First-principles data

| Formula | Symmetry | System | Functional | Volume [Å^3/atom] |
|---|---|---|---|---|
| Sc12MnCoTe4 | P-62m, hexagonal | +2.25% biaxial strain in the (0001) plane | PBEsol | 21.5 |